First-principles data

We ran ωB97X-D3(BJ) on the gas-phase abstraction SiH2Cl2 + Cl → SiHCl2 + HCl and found that its entropy of reaction at 298 K and 1 bar is 31.4 J/(mol K) and its zero-point energy correction to the reaction enthalpy is -7.1 kJ mol⁻¹.

We ran LAK on r²SCAN geometries on InGaZnO$_{4}$ (space group R3m) with 6.25% Nb substitution on the Zn sublattice (7.7×10²⁰ cm⁻³) (crystal with separate Ga and Zn layers, neutral dopants in a periodic supercell, undoped r2SCAN lattice parameters, without SOC) (remark: not checked against measurements; dopant states pin the Fermi level, so the carrier count is an estimate) and found that its CBM weight on Nb is 0.4 % and its CBM exchange splitting ΔE$_{ex}$ (minority − majority) is 0.012 eV.

We ran transition-state theory on RPBE//r²SCAN+rVV10 on the etch step (*N)2(*NH)Si(NH2) + HF(g) → (*N)2SiF(NH2)···*NH2 (HF adding across the Si-N back bond (to *NH)) on amorphous Si$_{3}$N$_{4}$ surface terminated with 4.3 NH$_{2}$ and 4.3 NH per nm² (at the Si that starts bonded to N at 1.71, N at 1.71, N at 1.81 and N at 1.85 Å, 1.16 nm² cell) (remark: r2SCAN+rVV10 missed its lab check on barriers; a lower path may exist; its edge-sharing tetrahedra may be unusually reactive; one patch of a glass that a learned potential made; one site of one small amorphous model; the surface is metastable, as it has a lower form) and found that its decadic logarithm of the barrier-crossing frequency per vacant site in s⁻¹ from the gas at 1 Torr and 250 °C is -9.1, its decadic logarithm of the barrier-crossing frequency per vacant site in s⁻¹ from the gas at 1 Torr and 600 °C is -4.6, its log10 of the rate constant in s⁻¹ for passage from the adsorbed state through the TS at 25 °C is -16.8, its log10 of the rate constant in s⁻¹ for passage from the adsorbed state through the TS at 250 °C is -4.4 and its log10 of the rate constant in s⁻¹ for passage from the adsorbed state through the TS at 600 °C is 2.2.

When the point defect Sc$_\text{C}$ in cubic diamond (C) (q = +1, defect density 1×10²⁰ cm⁻³, without phonon-carrier scattering) is calculated with HSE06 (partly with r²SCAN force constants) + T-matrix and Boltzmann transport (remark: the same calculation in r2SCAN missed its lab check on dopants that give free carriers; rough, as its electronic state depends on the k-points), the loss of lattice thermal conductivity (LTC) at 300 K is 80 % and the increase in thermal resistivity at 300 K is 1.5 m K/kW.

We ran r²SCAN with HSE06 band edges on N on P's site in zinc-blende GaP [F-43m] (with the pure elements as reservoirs) (remark: not checked against measurements) and found that its formation energy with the Fermi level at midgap is 1.16 eV and its lowest-formation-energy charge state at midgap is 0.00 e.

We ran r2SCAN on Pt on Ru's site at the top of the slip by [001] on (110) in RuAl [Pm-3m] (remark: not checked against measurements; the reference site may not be converged; this method probably overstates the magnetism; the straight path's top, though a path that relaxes sideways is lower) and found that its ΔE$_{seg}$ (site adjacent to the fault plane, nearest position, negative = segregation favored) is 0.376 eV and its E$_{seg}$ at the most stable site near the fault, negative for binding is -0.046 eV.

We ran LAK on r²SCAN geometries on an O atom (bonded to 1 In, 1 Ga and 2 Zn at 1.88 to 2.31 Å) in amorphous 1:1:2 indium-gallium-zinc oxide (pristine, quenched model 6) (remark: such values missed their lab check; a learned potential made the glass; the sign means little, as η is near 1) and found that its ¹⁷O quadrupole coupling constant (C_Q) is -1.70 MHz.

We ran rev-vdW-DF2 on the surface reaction WBr5* + H* → WBr4* + HBr* on the Si-terminated (112) surface of tetragonal WSi2 (remark: this method missed its lab check) and found that its transition-state energy relative to the separately adsorbed reactants is 1.86 eV.